DFT results

cubic ThPrSbTe in F-43m
functional: r2SCAN+rVV10
remark: 4f moments left out
magnetization M: 0.00 μ_B/atom

SrCrF6 in R-3
functional: r²SCAN
magnetization M: 0.25 μ_B/atom

orthorhombic SmNiO3H in Pmc2_1
functional: r2SCAN+U
remark: 4f moments left out
magnetization M: 0.00 μ_B/atom

Cs4TaS4Cl in Pmc21
functional: r²SCAN
magnetization M: 0.00 μ_B/atom

P2SeS2 in Cm
functional: r2SCAN+rVV10
magnetization M: 0.00 μ_B/atom

TiRuGe in Ima2
functional: r²SCAN
magnetization M: 0.00 μ_B/atom

monoclinic sodium periodate (NaIO4) in P2/c
functional: r²SCAN
magnetization M: 0.00 μ_B/atom

monoclinic MoHfI2Br5 in P2/c
functional: r2SCAN+U+rVV10
magnetization M: 0.00 μ_B/atom